Q: What does DFT (PBEsol) give for the band of the Si-O stretch of OH bonded to Si (mixed with the motion of the slab's own bonds; 4 modes per cell) at the reacting site after the step O-H* + SiMe3Cl → O-SiMe2Cl* + CH4 on SiO₂(101) (α-cristobalite, 4.9 single silanols/nm²) (1.6 nm² cell) (remark: such values missed their lab check in r2SCAN+rVV10; the product may have lower forms)?
A: The harmonic wavenumber (intensity-weighted mean) is 957 cm-1.

Task: estimate the DFT (PBEsol) result for the band of the symmetric Mo-Cl stretch of Cl bonded to two Mo (one mode per cell) at the reacting site after the step MoCl5 → MoCl4* + Cl* on bare Mo(110) surface (1.1 nm² cell) (remark: such values missed their lab check in r2SCAN+rVV10; the product may have lower forms).
Answer: harmonic wavenumber 313 cm-1

Task: estimate the r2SCAN+rVV10 result for the band of the C-H stretch of CH2 bonded to C and two Ru (the higher in wavenumber of 2 such; 2 modes per cell) at the reacting site after the step Et* → CH2=CH2* + H* (earlier: Et is adsorbed alone) on bare Ru(0001) surface (1.0 nm² cell) (remark: such values missed their lab check in r2SCAN+rVV10; the product may have lower forms).
Answer: harmonic wavenumber (intensity-weighted mean) 3119 cm-1, anharmonic wavenumber (Morse estimate) 2987 cm-1 and harmonic wavenumber with D in place of H 2300 cm-1

Q: What does rev-vdW-DF2 give for the band of the rock of NH2 bonded to Si (the 3rd highest in wavenumber of 3 such; one mode per cell) at the reacting site after the step N-HfCl(NH2)2* + NH3 → N-Hf(NH2)3* + HCl (earlier: HfCl4 binds at N-H and loses Cl as HCl, then NH3 replaces the grafted group's Cl with NH2, releasing HCl (twice)) on β-Si₃N₄(0001) with NH₂ and NH coverages of 6.0 and 6.0 nm⁻² (1.5 nm² cell) (remark: such values missed their lab check in r2SCAN+rVV10; the product may have lower forms; less sure, as it couples to atoms that were held)?
A: The harmonic wavenumber is 859 cm-1.

Task: estimate the r2SCAN+rVV10 result for the band of the symmetric Ge-H stretch of GeH3 bonded to Si (2 modes per cell) at the reacting site after the step Ge2H6(g) → GeH3* + GeH3* (at an adatom and the nearest rest atom (bare Si and bare Si)) on clean Si(111)-2×2 with adatoms (1.5 nm² cell) (remark: the product may have lower forms).
Answer: harmonic wavenumber (intensity-weighted mean) 2118 cm-1, anharmonic wavenumber (Morse estimate) 2040 cm-1 and harmonic wavenumber with D in place of H 1501 cm-1

Q: What does r2SCAN+rVV10 give for the band of the Ru-C stretch of C bonded to O and Ru (mixed with the skeletal bend at C bonded to O and Ru; skeletal bend at Ru bonded to six C and O; one mode per cell) at the reacting site after the step Ru(chd)(CO)3 → Ru(chd)(CO)2* + CO (chd = 1,3-cyclohexadiene) on hydroxylated α-Al2O3(0001), with 15.3 bridging OH per nm² (1.4 nm² cell) (remark: such values missed their lab check in r2SCAN+rVV10; the product may have lower forms)?
A: The harmonic wavenumber is 511 cm-1 and the harmonic wavenumber with D in place of H is 493 cm-1.

Task: estimate the rev-vdW-DF2 result for the band of the Mo-O stretch of O bonded to Mo (one mode per cell) at the reacting site after the step MoO2Cl2 → MoO2Cl* + Cl* on GaN(101̄0) (bare) (1.0 nm² cell) (remark: the product may have lower forms).
Answer: harmonic wavenumber 1003 cm-1

Task: estimate the DFT (PBEsol) result for the band of the Si-N stretch of NH bonded to C and Si (mixed with the rock of SiH2 bonded to N and O; one mode per cell) at the reacting site before the step O-H* + O-SiH2(NHtBu)* → (O)2SiH2* + tBuNH2 (earlier: SiH2(NHtBu)2 binds at O-H and loses NHtBu as tBuNH2) on amorphous InGaZnO₄ surface model (OH coverage = 6.9 nm⁻²) (1.2 nm² cell) (remark: such values missed their lab check in r2SCAN+rVV10; one small patch, and a learned potential made the glass).
Answer: harmonic wavenumber 589 cm-1

Q: What does HSE06 at r2SCAN's lattice give for a vacant sulfur site paired with the hydrogen interstitial (Va_{S}–Hᵢ) in sphalerite (ZnS) (charge -1, C2v symmetry, local vibrational mode: the highest of 3, an asymmetric Zn-H-Zn stretch) (remark: the cell may be too small; rough, as the stretch pulls hard on its neighbours)?
A: The harmonic wavenumber (64-site cell, one k-point) is 1561 cm-1.

Task: estimate the DFT (PBEsol) result for the band of the antisymmetric Si-C stretch of CH3 bonded to Si (2 modes per cell) at the reacting site after the step C-H* + SiMe3(NMe2) → C-SiMe3* + HNMe2 on diamond(111), with one H on each top C atom (0.9 nm² cell) (remark: the product may have lower forms).
Answer: harmonic wavenumber (intensity-weighted mean) 644 cm-1

Task: estimate the PBEsol at r2SCAN's lattice result for a nitrogen atom occupying an arsenic lattice site paired with a silicon atom occupying an arsenic lattice site (NAs–SiAs) in GaAs (charge -1, Cs symmetry, local vibrational mode: the 2nd highest of 6).
Answer: harmonic wavenumber (64-site cell, one k-point) 435 cm-1

Q: What does r2SCAN+rVV10 give for the band of the Ir-C stretch of CH2 bonded to C and Ir (one mode per cell) at the reacting site before the step ZnEt* → Zn* + Et* (earlier: ZnEt2 dissociates at its bond to Et) on bare Ir(111) surface (1.0 nm² cell) (remark: such values missed their lab check in r2SCAN+rVV10; noisy force constants)?
A: The harmonic wavenumber is 481 cm-1 and the harmonic wavenumber with D in place of H is 436 cm-1.

Q: What does PBEsol at r2SCAN's lattice give for a boron atom occupying a magnesium lattice site paired with a titanium atom occupying a magnesium lattice site (BMg–TiMg) in MgO (charge +1, C1 symmetry, local vibrational mode: the 2nd highest of 4) (remark: its lab check passed, but had no case like this)?
A: The harmonic wavenumber is 1088 cm-1.

Q: What does r2SCAN meta-GGA give for the hydrogen interstitial paired with the hydrogen interstitial (Hᵢ–Hᵢ) in AlAs (charge 0, nearly D2d symmetry, local vibrational mode: the 3rd highest of 3, mainly a rattling of the whole H2 molecule)?
A: The harmonic wavenumber is 547 cm-1 and the harmonic wavenumber (64-site cell, one k-point) is 526 cm-1.

Q: What does HSE06 at r2SCAN's lattice give for a beryllium atom occupying an indium lattice site paired with an oxygen atom occupying a phosphorus lattice site (BeIn–OP) in InP (charge +2, Cs symmetry, local vibrational mode: the 3rd highest of 8 found about its light atoms, an asymmetric P-Be-P stretch)?
A: The harmonic wavenumber (64-site cell, one k-point) is 579 cm-1.

Task: estimate the rev-vdW-DF2 result for the band of the twist of CH2 bonded to Al and C (mixed with the rock of CH3 bonded to C; one mode per cell) at the reacting site after the step O-H* + AlEt3 → O-AlEt2* + C2H6 on hydroxylated monoclinic HfO₂(1̄11) slab carrying 2.3 bridging and 2.3 terminal OH groups per square nanometer (1.3 nm² cell) (remark: such values missed their lab check in r2SCAN+rVV10; the product may have lower forms).
Answer: harmonic wavenumber 1214 cm-1

Task: estimate the rev-vdW-DF2 result for the band of the O-H stretch of weakly hydrogen-bonded OH bonded to three La (the lower in wavenumber of 2 such; one mode per cell) at the reacting site before the step O-HfCl3* + H2O → O-HfCl2(OH)* + HCl (earlier: HfCl4 binds at O-H and loses Cl as HCl) on hydroxylated hexagonal La2O3(0001), with 10.0 OH per nm² (1.2 nm² cell) (remark: such values missed their lab check in r2SCAN+rVV10; one of several forms of this termination).
Answer: harmonic wavenumber 3537 cm-1

Task: estimate the PBEsol at r2SCAN's lattice result for C on O's site next to F on O's site in bixbyite In2O3 (Ia-3) (charge -1, C1 symmetry, local vibrational mode: the 3rd highest of 3, in a phonon gap) (remark: its lab check passed, but had no case like this).
Answer: harmonic wavenumber 270 cm-1

Task: estimate the rev-vdW-DF2 result for the band of the Mo-O stretch of O bonded to Mo and two Ti (one mode per cell) at the reacting site after the step MoO2Cl2 → MoO2Cl* + Cl* on clean anatase TiO₂(101) (1.2 nm² cell) (remark: such values missed their lab check in r2SCAN+rVV10; the product may have lower forms).
Answer: harmonic wavenumber 755 cm-1

Task: estimate the r2SCAN+rVV10 result for the band of the antisymmetric Al-N stretch of NH bonded to three Al (one mode per cell) at the reacting site after the step N-H* + HfCl4 → N-HfCl3* + HCl on (101̄0) surface of AlN with one NH₂ group bonded to each outermost aluminum and one hydrogen atom to each outermost nitrogen (0.9 nm² cell) (remark: noisy force constants; the product may have lower forms; less sure, as it couples to atoms that were held).
Answer: harmonic wavenumber 703 cm-1

Task: estimate the r2SCAN+rVV10 result for the band of the bend of OH bonded to three Ti (mixed with the symmetric Ti-O stretch of O bonded to three Ti; the higher in wavenumber of 2 such; 3 modes per cell) on TiN(111) surface with a complete O layer in place of the next N layer and H on a third of the O atoms (0.9 nm² cell) (remark: such values missed their lab check in r2SCAN+rVV10; an idealized termination).
Answer: harmonic wavenumber (intensity-weighted mean) 672 cm-1 and harmonic wavenumber with D in place of H 593 cm-1

Task: estimate the DFT (PBEsol) result for the band of the bend of GeH bonded to three Ge (2 modes per cell) beside the reacting site before the step SiH4(g) → SiH3* + H* (at two bonded surface atoms (bare Ge and bare Ge)) on (110)-oriented germanium with hydrogen surface termination outside the reaction site (1.4 nm² cell).
Answer: harmonic wavenumber (intensity-weighted mean) 546 cm-1

Q: What does PBEsol at r2SCAN's lattice give for a magnesium atom occupying an aluminum lattice site paired with the hydrogen interstitial (Mg_{Al}–Hᵢ) in rhombohedral LaAlO₃ (charge -2, C1 symmetry, local vibrational mode: the 3rd highest of 3) (remark: may depend on the cell's size and k-points)?
A: The harmonic wavenumber is 1089 cm-1.